Simulation summary

Crystal  Space group  Functional  Result
Ge₂Rh₅Sc₂Sn  P4/mbm, no. 127  r²SCAN  Sc 3d contribution to N(EF) in states per eV per Sc atom 0.57; Rh 4d contribution to N(EF) in states per eV per Rh atom 0.30; Sn 5s contribution to N(EF) in states per eV per Sn atom 0.043; Sn 5p contribution to N(EF) in states per eV per Sn atom 0.15; Ge 4s contribution to N(EF) in states per eV per Ge atom 0.055; Ge 4p contribution to N(EF) in states per eV per Ge atom 0.16
Ba2ScO4  I4/mmm  r²SCAN  Ba 5d contribution to N(EF) in states per eV per Ba atom 0.061; Sc 3d contribution to N(EF) in states per eV per Sc atom 0.021; O 2p contribution to N(EF) in states per eV per O atom 1.02
In₅IrZr  P4/mmm, no. 123  r²SCAN  Zr 4d contribution to N(EF) in states per eV per Zr atom 0.96; Ir 5d contribution to N(EF) in states per eV per Ir atom 0.36; In 5s contribution to N(EF) in states per eV per In atom 0.075; In 5p contribution to N(EF) in states per eV per In atom 0.21
MgRhSr₂Zn₆  R3̄m, no. 166  r²SCAN  Sr 4d contribution to N(EF) in states per eV per Sr atom 0.87; Rh 4d contribution to N(EF) in states per eV per Rh atom 0.54; Zn 3d contribution to N(EF) in states per eV per Zn atom 0.009
As₄Fe₄Ti₂Zr  Pm, no. 6  r²SCAN  Zr 4d contribution to N(EF) in states per eV per Zr atom 0.42; Ti 3d contribution to N(EF) in states per eV per Ti atom 0.66; Fe 3d contribution to N(EF) in states per eV per Fe atom 0.51; As 4s contribution to N(EF) in states per eV per As atom 0.008; As 4p contribution to N(EF) in states per eV per As atom 0.090
NbPd5Al  P4/mmm  r²SCAN  Nb 4d contribution to N(EF) in states per eV per Nb atom 1.00; Pd 4d contribution to N(EF) in states per eV per Pd atom 0.081; Al 3p contribution to N(EF) in states per eV per Al atom 0.11
Ge₃Rh₄Y₄  C2/c, no. 15  r²SCAN  Y 4d contribution to N(EF) in states per eV per Y atom 0.43; Rh 4d contribution to N(EF) in states per eV per Rh atom 0.35; Ge 4s contribution to N(EF) in states per eV per Ge atom 0.015; Ge 4p contribution to N(EF) in states per eV per Ge atom 0.33
FeRuTaTi  F4̄3m, no. 216  r²SCAN  Ti 3d contribution to N(EF) in states per eV per Ti atom 0.50; Ta 5d contribution to N(EF) in states per eV per Ta atom 0.40; Fe 3d contribution to N(EF) in states per eV per Fe atom 0.39; Ru 4d contribution to N(EF) in states per eV per Ru atom 0.18
BPd₃Zn  Cmmm, no. 65  r²SCAN  Pd 4d contribution to N(EF) in states per eV per Pd atom 0.17; Zn 3d contribution to N(EF) in states per eV per Zn atom 0.007; B 2p contribution to N(EF) in states per eV per B atom 0.22
FeMnSi₄  P4/mmm, no. 123  r²SCAN  Mn 3d contribution to N(EF) in states per eV per Mn atom 1.14; Fe 3d contribution to N(EF) in states per eV per Fe atom 0.42; Si 3p contribution to N(EF) in states per eV per Si atom 0.097
PdTe2  Pnnm  r2SCAN+rVV10  Pd 4d contribution to N(EF) in states per eV per Pd atom 0.39; Te 5s contribution to N(EF) in states per eV per Te atom 0.030; Te 5p contribution to N(EF) in states per eV per Te atom 0.46
La2Y3S4  C2/m  r²SCAN  La 5d contribution to N(EF) in states per eV per La atom 0.91; La 4f contribution to N(EF) in states per eV per La atom 0.15; Y 4d contribution to N(EF) in states per eV per Y atom 0.65; S 3p contribution to N(EF) in states per eV per S atom 0.077
Ca2MnIr3Ge4  P-4m2  r²SCAN  Ca 3d contribution to N(EF) in states per eV per Ca atom 0.37; Mn 3d contribution to N(EF) in states per eV per Mn atom 0.68; Ir 5d contribution to N(EF) in states per eV per Ir atom 0.61; Ge 4s contribution to N(EF) in states per eV per Ge atom 0.037; Ge 4p contribution to N(EF) in states per eV per Ge atom 0.42
Ge₂Pt₃Sr  P6/mmm, no. 191  r²SCAN  Sr 4d contribution to N(EF) in states per eV per Sr atom 0.46; Pt 5d contribution to N(EF) in states per eV per Pt atom 0.61; Ge 4s contribution to N(EF) in states per eV per Ge atom 0.096; Ge 4p contribution to N(EF) in states per eV per Ge atom 0.49
AgAl₂Au₂MgY₃  Amm2, no. 38  r²SCAN  Y 4d contribution to N(EF) in states per eV per Y atom 0.86; Ag 4d contribution to N(EF) in states per eV per Ag atom 0.042; Au 5d contribution to N(EF) in states per eV per Au atom 0.070; Al 3p contribution to N(EF) in states per eV per Al atom 0.47
Mg4Pd3Cu  R-3m  r²SCAN  Pd 4d contribution to N(EF) in states per eV per Pd atom 0.16; Cu 3d contribution to N(EF) in states per eV per Cu atom 0.074
N₂Ti₃  R3̄c, no. 167  r²SCAN  Ti 3d contribution to N(EF) in states per eV per Ti atom 0.57; N 2p contribution to N(EF) in states per eV per N atom 0.060
Mg₂PtSrZn  I4mm, no. 107  r²SCAN  Sr 4d contribution to N(EF) in states per eV per Sr atom 0.58; Pt 5d contribution to N(EF) in states per eV per Pt atom 0.14; Zn 3d contribution to N(EF) in states per eV per Zn atom 0.007
EuIn₆Sc  P4/mmm, no. 123  r²SCAN  Eu 5d contribution to N(EF) in states per eV per Eu atom 0.49; Eu 4f contribution to N(EF) in states per eV per Eu atom 0.39; Sc 3d contribution to N(EF) in states per eV per Sc atom 0.82; In 5s contribution to N(EF) in states per eV per In atom 0.080; In 5p contribution to N(EF) in states per eV per In atom 0.25
YZn11  I41/amd  r²SCAN  Y 4d contribution to N(EF) in states per eV per Y atom 0.68; Zn 3d contribution to N(EF) in states per eV per Zn atom 0.006
In₂Mg  Cmcm, no. 63  r²SCAN  In 5s contribution to N(EF) in states per eV per In atom 0.14; In 5p contribution to N(EF) in states per eV per In atom 0.36
ThRu2  Fd-3m  r²SCAN  Th 6d contribution to N(EF) in states per eV per Th atom 0.44; Th 5f contribution to N(EF) in states per eV per Th atom 0.16; Ru 4d contribution to N(EF) in states per eV per Ru atom 1.20
PdAg  P-6m2  r²SCAN  Pd 4d contribution to N(EF) in states per eV per Pd atom 0.72; Ag 4d contribution to N(EF) in states per eV per Ag atom 0.034
La2CoSi3  Fmmm  r²SCAN  La 5d contribution to N(EF) in states per eV per La atom 0.57; La 4f contribution to N(EF) in states per eV per La atom 0.045; Co 3d contribution to N(EF) in states per eV per Co atom 0.79; Si 3p contribution to N(EF) in states per eV per Si atom 0.12